First-principles data

## AgNCO [P2$_1$/m], rhenium substitutional on silver (Re$_{Ag}$), 1 in 8
r²SCAN+rVV10 results
total magnetic moment per cell: 4 μ_B

## Mg$_2$VI$_6$ [P-31m], neutral iodine vacancy defect (Va$_{I}$), 27-atom cell
rVV10 results
total magnetic moment per cell: 10 μ_B
largest atomic spin magnetic moment: 3.034 μ_B

## RuCo$_2$Ni$_3$Al$_6$ [Pmm2], neutral antisite ruthenium on the cobalt sublattice (Ru$_{Co}$) (next to 8 Al, 3 Co and 3 Ni), 24-atom cell
vdW-DF2 results
remark: doubtful
total magnetic moment per cell: 0.146 μ_B
largest atomic spin magnetic moment: 0.096 μ_B

## CoTeBr [C2/m], neutral native cobalt interstitial (Co$_{i}$), 36-atom cell
DFT (r2SCAN) results
total magnetic moment per cell: 5 μ_B
largest atomic spin magnetic moment: 2.038 μ_B

## Ba$_2$CdPoO$_6$ [Fm-3m], nitrogen substitutional on oxygen (N$_{O}$), 1 in 24
DFT (r2SCAN) results
total magnetic moment per cell: 1.074 μ_B
largest atomic spin magnetic moment: 0.801 μ_B

## Mg$_2$TaN$_3$ [C2/c], silicon substitutional on nitrogen (Si$_{N}$) (next to 3 Mg and 2 Ta), 1 in 24
DFT (PBEsol) results
total magnetic moment per cell: 0.996 μ_B
largest atomic spin magnetic moment: 0.100 μ_B

## LaBiAl$_2$O$_6$ [R3], lead substitutional on bismuth (Pb$_{Bi}$), 1 in 4
TASK results
total magnetic moment per cell: 0.999 μ_B
largest atomic spin magnetic moment: 0.222 μ_B

## Ge2S3Se [Cm], P substituting for S (site 2 of 3), 16.7% P
r²SCAN+rVV10 results
total magnetic moment per cell: 1 μ_B
largest atomic spin magnetic moment: 0.414 μ_B

## ZnIn$_2$SnO$_6$ [R3], neutral antisite zinc on the indium sublattice (Zn$_{In}$) (site 1 of 2), 40-atom cell
DFT (PBEsol) results
total magnetic moment per cell: 1 μ_B
largest atomic spin magnetic moment: 0.092 μ_B

## wurtzite-stannite CZGS [Pmn2_1], Co incorporated on the Cu sublattice (CoCu), doped with 25% cobalt
DFT (r2SCAN) results
total magnetic moment per cell: 2 μ_B
largest atomic spin magnetic moment: 1.808 μ_B

## Gd2BiO2 [I4/mmm], Ta substituting for Gd, 25% Ta
hybrid DFT (HSE06) results
total magnetic moment per cell: 22.11 μ_B
largest atomic spin magnetic moment: 6.977 μ_B

## CaPdF4 [I4/mcm], Sc substituting for Ca, 1 in 4
r²SCAN+rVV10 results
total magnetic moment per cell: 1 μ_B
largest atomic spin magnetic moment: 0.247 μ_B